PBE predicts that LiTaO3 in C2/m has a mean distance from Ta to its 6 nearest neighbours of 2.005 Å. r2SCAN predicts that La3Y3Ta2O14 in Pm, monoclinic has a mean distance from Ta to its 6 nearest neighbours of 1.989 Å. PBE gives TaSbO5 in Cc, monoclinic a mean distance from Ta to its 6 nearest neighbours of 2.023 Å. PBE predicts that aluminium tantalate (AlTaO4) in C2/m, monoclinic has a mean distance from Ta to its 6 nearest neighbours of 2.025 Å. PBEsol gives YScTa2O8 in P2, monoclinic a mean distance from Ta to its 6 nearest neighbours of 2.007 Å. PBEsol predicts that Sc2TaNbO8 in P2, monoclinic has a mean distance from Ta to its 6 nearest neighbours of 2.002 Å and a mean distance from Nb to its 6 nearest neighbours of 2.003 Å. r2SCAN gives Sc6TaNbO14 in C2, monoclinic a mean distance from Ta to its 6 nearest neighbours of 1.961 Å and a mean distance from Nb to its 6 nearest neighbours of 1.959 Å. PBEsol predicts that Ta2NbTe6 in C2/m, monoclinic has a mean distance from Ta to its 6 nearest neighbours of 2.775 Å. PBEsol predicts that gamma-TaNO has a mean distance from Ta to its 6 nearest neighbours of 2.053 Å. PBEsol gives TaNb3O10 in P1, triclinic a mean distance from Ta to its 6 nearest neighbours of 1.998 Å. r2SCAN+D3(BJ) predicts that Hf2TaNbTe8 in C2/m, monoclinic has a mean distance from Ta to its 6 nearest neighbours of 2.809 Å and a mean distance from Nb to its 6 nearest neighbours of 2.820 Å. PBEsol gives SrHfTaNbO8 in Cm a mean distance from Ta to its 6 nearest neighbours of 1.984 Å and a mean distance from Nb to its 6 nearest neighbours of 2.009 Å. PBEsol predicts that Y2TaNbO8 in P2, monoclinic has a mean distance from Ta to its 6 nearest neighbours of 2.019 Å and a mean distance from Nb to its 6 nearest neighbours of 2.022 Å.